Formula; Space group; Method; Heat of formation [eV/atom]
B₂LaV₂; I4/mmm; PBEsol; -0.13
AsNb; I4₁md; rVV10; -0.56